Calculated properties

elemental silicon-I, substitutional As dopant neighboring a substitutional Se dopant, charge 0, spin 1/2, about C3v symmetry, nucleus: As with 3 Si at 2.38 Å, part of the defect, 4.05 Å from the atom with the most spin
functional: PBEsol on HSE06 geometries
remark: probably depends on the cell's size
eQV_zz/h at the ⁷⁵As nucleus: -77.6 MHz
Voronoi atomic spin population ρ: 0.007 electrons